## AmClF (P4/nmm)
r²SCAN results
electrons per atom (filled shells, F 2p): 5.5
band centre from the valence band top (filled shells, F 2p): -7.46 eV

## Fe3Ga (Pm-3n)
r²SCAN results
electrons per atom (filled shells, Fe 3d): 6.8
band centre from the Fermi level (filled shells, Fe 3d): -2.56 eV
electrons per atom (filled shells, Ga 4s): 1.3
band centre from the Fermi level (filled shells, Ga 4s): -7.62 eV
electrons per atom (filled shells, Ga 4p): 2.8
band centre from the Fermi level (filled shells, Ga 4p): -3.72 eV

## MgCu2P2 (P-3m1)
r²SCAN results
electrons per atom (filled shells, Cu 3d): 9.7
band centre from the Fermi level (filled shells, Cu 3d): -3.34 eV
electrons per atom (filled shells, P 3p): 4.4
band centre from the Fermi level (filled shells, P 3p): -3.35 eV

## Na4BiInO6 (C2)
r²SCAN results
electrons per atom (filled shells, Bi 6s): 1.0
band centre from the valence band top (filled shells, Bi 6s): -8.01 eV
electrons per atom (filled shells, Bi 6p): 1.2
band centre from the valence band top (filled shells, Bi 6p): -3.24 eV
electrons per atom (filled shells, In 5s): 0.6
band centre from the valence band top (filled shells, In 5s): -3.99 eV

## La4MgMn3O12 (P-1)
r2SCAN+U results
electrons per atom (filled shells, O 2p): 4.9
band centre from the Fermi level (filled shells, O 2p): -3.97 eV

## Cs4AgAu3 (Pmm2)
r²SCAN results
electrons per atom (filled shells, Cs 5p): 6.0
band centre from the Fermi level (filled shells, Cs 5p): -10.16 eV
electrons per atom (filled shells, Ag 4d): 9.9
band centre from the Fermi level (filled shells, Ag 4d): -4.30 eV
electrons per atom (filled shells, Au 5d): 9.9
band centre from the Fermi level (filled shells, Au 5d): -3.68 eV

## Ta3InC2 (P63/mmc)
r²SCAN results
electrons per atom (filled shells, C 2p): 3.3
band centre from the Fermi level (filled shells, C 2p): -5.13 eV

## C12H13Cl3N4O (P-1)
r2SCAN+rVV10 results
electrons per atom (filled shells, N 2p): 2.9
band centre from the valence band top (filled shells, N 2p): -5.32 eV
electrons per atom (filled shells, Cl 3p): 4.9
band centre from the valence band top (filled shells, Cl 3p): -4.27 eV

## C28H24HgN2O2S2 (P-1)
r2SCAN+rVV10 results
electrons per atom (filled shells, C 2p): 2.8
band centre from the valence band top (filled shells, C 2p): -4.88 eV
electrons per atom (filled shells, O 2p): 4.7
band centre from the valence band top (filled shells, O 2p): -3.47 eV
electrons per atom (filled shells, S 3p): 4.4
band centre from the valence band top (filled shells, S 3p): -2.03 eV

## FeScIn2O6 (R3)
r2SCAN+U results
electrons per atom (filled shells, Fe 3d): 5.6
band centre from the valence band top (filled shells, Fe 3d): -5.51 eV
electrons per atom (filled shells, Sc 3d): 1.2
band centre from the valence band top (filled shells, Sc 3d): -2.68 eV
electrons per atom (filled shells, In 5s): 0.5
band centre from the valence band top (filled shells, In 5s): -4.80 eV

## CoNb4C2S4 (P2/m)
r²SCAN results
electrons per atom (filled shells, Co 3d): 7.7
band centre from the Fermi level (filled shells, Co 3d): -1.82 eV
electrons per atom (filled shells, Nb 4d): 4.0
electrons per atom (filled shells, C 2p): 3.2
band centre from the Fermi level (filled shells, C 2p): -4.56 eV
electrons per atom (filled shells, S 3p): 4.5

## NaPbBi (Cmc21)
r2SCAN+rVV10 results
electrons per atom (filled shells, Bi 6p): 3.5
band centre from the Fermi level (filled shells, Bi 6p): -2.31 eV

## Ce3Ni2Ga2 (Pbcm)
r²SCAN results
electrons per atom (filled shells, Ga 4s): 1.1
band centre from the Fermi level (filled shells, Ga 4s): -6.45 eV
electrons per atom (filled shells, Ga 4p): 2.2
band centre from the Fermi level (filled shells, Ga 4p): -1.93 eV

## Pa2AsN2 (P-3m1)
r²SCAN results
electrons per atom (filled shells, As 4p): 3.5
band centre from the Fermi level (filled shells, As 4p): -2.60 eV
electrons per atom (filled shells, N 2p): 3.7
band centre from the Fermi level (filled shells, N 2p): -4.13 eV

## Ca3InSn2 (P4/mmm)
r²SCAN results
electrons per atom (filled shells, Sn 5p): 3.5
band centre from the Fermi level (filled shells, Sn 5p): -2.01 eV

## AuBi2As (R3m)
r2SCAN+rVV10 results
electrons per atom (filled shells, As 4s): 1.8
band centre from the Fermi level (filled shells, As 4s): -10.55 eV
electrons per atom (filled shells, As 4p): 3.5
band centre from the Fermi level (filled shells, As 4p): -2.96 eV